2H-phase WSe2 (P63/mmc) with 6.25% substitution of P for Se (dopant density 2.0×10²¹ cm⁻³), non-SOC calculation, bulk layered phase, ordered array of charge-neutral dopants, undoped lattice constants from r2SCAN+rVV10 | r2SCAN on r2SCAN+rVV10 geometries (remark: not checked against measurements) | shift of the valence band edge on doping (aligned at the host's cores) 0.344 eV | spectral weight kept by the valence band edge 77 % | share of the valence band edge on P 14 % | shift of the conduction band edge on doping (aligned at the host's cores) 0.073 eV | spectral weight kept by the conduction band edge 95 % | share of the conduction band edge on P 0.8 %
F-43m InP host with tin incorporated at 3.7% of the indium lattice positions (7.3×10²⁰ cm⁻³), periodically repeated neutral impurity, at the pure host's r2SCAN+rVV10 lattice constants, SOC not included | TASK on r2SCAN geometries (remark: not checked against measurements; its carriers are neither clearly free nor bound) | shift of the valence band edge on doping (aligned at the host's cores) -0.032 eV | spectral weight kept by the valence band edge 100 % | share of the valence band edge on Sn 0.5 %
InAs (F-43m) with Te on 1.56% of the As sites (2.8×10²⁰ cm⁻³), periodic array of neutral dopants, at the undoped r2SCAN+rVV10 lattice, no spin-orbit coupling | LAK on r2SCAN geometries (remark: not checked against measurements) | shift of the valence band edge on doping (aligned at the host's cores) -0.024 eV | spectral weight kept by the valence band edge 99 % | share of the valence band edge on Te 0.9 % | shift of the conduction band edge on doping (aligned at the host's cores) -0.014 eV | spectral weight kept by the conduction band edge 100 % | share of the conduction band edge on Te 0.5 %
4H-SiC (P63mc) with B on 2.08% of the Si sites (1.0×10²¹ cm⁻³), periodic array of neutral dopants, site beside 4 C (hexagonal), at the undoped r2SCAN lattice, site symmetry 3m, no spin-orbit coupling | HSE06 on r2SCAN geometries (remark: not checked against measurements; another form is close in energy, and other methods may prefer it) | shift of the valence band edge on doping (aligned at the host's cores) 0.173 eV | spectral weight kept by the valence band edge 96 % | share of the valence band edge on B 1.2 % | shift of the conduction band edge on doping (aligned at the host's cores) 0.091 eV | spectral weight kept by the conduction band edge 99 % | share of the conduction band edge on B 0.1 %
Sb-doped InGaZnO4 (R3m, 6.25% of Ga sites, 7.7×10²⁰ cm⁻³), host crystal with unmixed Ga and Zn layers at its undoped r2SCAN lattice constants, regularly spaced neutral dopants, without spin-orbit effects | TASK on r2SCAN geometries (remark: not checked against measurements) | shift of the valence band edge on doping (aligned at the host's cores) 0.005 eV | spectral weight kept by the valence band edge 98 % | share of the valence band edge on Sb 0.1 %
B-doped 3C-SiC (F-43m) with 6.25% of the C sites substituted (3.0×10²¹ cm⁻³), periodic dopants in charge state q = 0, undoped lattice parameters from r2SCAN, w/o SOC | LAK on r2SCAN geometries (remark: not checked against measurements) | shift of the valence band edge on doping (aligned at the host's cores) 0.475 eV | spectral weight kept by the valence band edge 74 % | share of the valence band edge on B 17 % | shift of the conduction band edge on doping (aligned at the host's cores) 0.129 eV | spectral weight kept by the conduction band edge 99 % | share of the conduction band edge on B 1.8 %
F-43m GaAs host with sulfur incorporated at 3.12% of the arsenic lattice positions (6.9×10²⁰ cm⁻³), periodic dopants in charge state q = 0, undoped lattice parameters from r2SCAN, w/o SOC | DFT-r2SCAN (remark: not checked against measurements) | shift of the valence band edge on doping (aligned at the host's cores) -0.080 eV | spectral weight kept by the valence band edge 98 % | share of the valence band edge on S 1.3 % | shift of the conduction band edge on doping (aligned at the host's cores) -0.158 eV | spectral weight kept by the conduction band edge 86 % | share of the conduction band edge on S 3.2 %
F-43m SiGe host with aluminum incorporated at 3.12% of the silicon lattice positions (7.3×10²⁰ cm⁻³), chemically ordered alloy, periodic neutral impurities, r2SCAN lattice of the undoped host, spin-orbit coupling neglected | HSE06 on r2SCAN geometries (remark: not checked against measurements) | shift of the valence band edge on doping (aligned at the host's cores) 0.122 eV | spectral weight kept by the valence band edge 97 % | share of the valence band edge on Al 1.9 % | shift of the conduction band edge on doping (aligned at the host's cores) 0.048 eV | spectral weight kept by the conduction band edge 99 % | share of the conduction band edge on Al 0.7 %
ZnO (P63mc) with Y on 6.25% of the Zn sites (2.6×10²¹ cm⁻³), periodic array of neutral dopants, at the undoped r2SCAN lattice, no spin-orbit coupling | LAK on r2SCAN geometries (remark: not checked against measurements) | shift of the valence band edge on doping (aligned at the host's cores) 0.005 eV | spectral weight kept by the valence band edge 77 % | share of the valence band edge on Y 0.1 % | shift of the conduction band edge on doping (aligned at the host's cores) 0.032 eV | spectral weight kept by the conduction band edge 92 % | share of the conduction band edge on Y 4.0 %
P42/mnm phase of SnO2 containing 1.7×10²¹ fluorine atoms per cm³ in place of 3.12% of its oxygen atoms, periodic dopants in charge state q = 0, undoped lattice parameters from r2SCAN, w/o SOC | TASK on r2SCAN geometries (remark: not checked against measurements) | shift of the valence band edge on doping (aligned at the host's cores) -0.076 eV | spectral weight kept by the valence band edge 95 % | share of the valence band edge on F 0.2 % | shift of the conduction band edge on doping (aligned at the host's cores) -0.168 eV | spectral weight kept by the conduction band edge 99 % | share of the conduction band edge on F 0.7 %
N-doped 4H-SiC (P6₃mc, 1.0×10²¹ cm⁻³, 2.08% of Si sites substituted), uncharged dopants in a regular array, each on a hexagonal site next to 4 carbon atoms, r2SCAN lattice as before doping, 3m symmetry at the dopant, SOC ignored | HSE06 on r2SCAN geometries (remark: not checked against measurements; another form is close in energy, and other methods may prefer it) | shift of the valence band edge on doping (aligned at the host's cores) -0.015 eV | spectral weight kept by the valence band edge 97 % | share of the valence band edge on N 0.3 % | spin splitting of the valence band edge (minority minus majority) 0.013 eV | shift of the conduction band edge on doping (aligned at the host's cores) 0.060 eV | spectral weight kept by the conduction band edge 96 %
Zr-doped β-Ga2O3 (C2/m, 8.33% of Ga sites substituted, 3.2×10²¹ cm⁻³), periodic supercell, dopant charge state q = 0, site next to 6 O, undoped r2SCAN cell parameters, SOC not included | DFT-r2SCAN (remark: not checked against measurements) | shift of the valence band edge on doping (aligned at the host's cores) -0.148 eV | spectral weight kept by the valence band edge 90 % | share of the valence band edge on Zr 0.2 % | shift of the conduction band edge on doping (aligned at the host's cores) 0.121 eV | spectral weight kept by the conduction band edge 91 % | share of the conduction band edge on Zr 1.9 %
1.5×10²¹ cm⁻³ Bi-doped Si3Ge (P-4m2 host, Ge-site dopant fraction 12.5%), chemically ordered alloy, periodic neutral impurities, r2SCAN lattice of the undoped host, spin-orbit coupling neglected | HSE06 on r2SCAN geometries (remark: not checked against measurements) | shift of the valence band edge on doping (aligned at the host's cores) -0.043 eV | spectral weight kept by the valence band edge 98 % | share of the valence band edge on Bi 6.0 % | shift of the conduction band edge on doping (aligned at the host's cores) -0.449 eV | spectral weight kept by the conduction band edge 83 % | share of the conduction band edge on Bi 13 %
ZnO (P63mc) with Mo on 6.25% of the Zn sites (2.6×10²¹ cm⁻³), periodic array of neutral dopants, at the undoped r2SCAN lattice, no spin-orbit coupling | DFT-r2SCAN (remark: not checked against measurements) | shift of the valence band edge on doping (aligned at the host's cores) -0.034 eV | spectral weight kept by the valence band edge 70 % | share of the valence band edge on Mo 0.3 % | spin splitting of the valence band edge (minority minus majority) 0.011 eV | shift of the conduction band edge on doping (aligned at the host's cores) -0.054 eV | spectral weight kept by the conduction band edge 96 %
Fd-3m Ge with [Bi_Ge] = 1.4×10²¹ cm⁻³ (3.12% of lattice sites), periodically repeated neutral dopants, lattice constants fixed at the undoped r2SCAN values, no SOC, L-point conduction band edge | HSE06 on r2SCAN geometries (remark: not checked against measurements) | shift of the valence band edge on doping (aligned at the host's cores) -0.048 eV | spectral weight kept by the valence band edge 98 % | share of the valence band edge on Bi 4.5 % | shift of the conduction band edge on doping (aligned at the host's cores) -0.121 eV | spectral weight kept by the conduction band edge 96 % | share of the conduction band edge on Bi 3.7 %
Si3Ge (P-4m2) with B on 2.08% of the Si sites (7.5×10²⁰ cm⁻³), ordered alloy, periodic array of neutral dopants, site beside 4 Si, at the undoped r2SCAN lattice, site symmetry -42m, no spin-orbit coupling | TASK on r2SCAN geometries (remark: not checked against measurements; another form is close in energy, and other methods may prefer it) | shift of the valence band edge on doping (aligned at the host's cores) 0.088 eV | spectral weight kept by the valence band edge 99 % | share of the valence band edge on B 1.9 % | shift of the conduction band edge on doping (aligned at the host's cores) 0.033 eV | spectral weight kept by the conduction band edge 99 % | share of the conduction band edge on B 0.0 %